Q: What does rev-vdW-DF2 with spin-orbit coupling give for a 6-layer stack of BN in Ab Bc Ca Bc Ab Bc stacking (stacking order: bottom → top, anions: uppercase) (remark: not checked against measurements)?
A: The share of the VBM partial charge density in layer 6 from the bottom is 0.00 %, the CBM energy at the M point referenced to the top-surface vacuum level is -1.805 eV, the layer 1 contribution to the CBM (layers counted from the bottom) is 5 %, the layer 2 contribution to the CBM (layers counted from the bottom) is 16 %, the layer 3 contribution to the CBM (layers counted from the bottom) is 51 % and the layer 4 contribution to the CBM (layers counted from the bottom) is 19 %.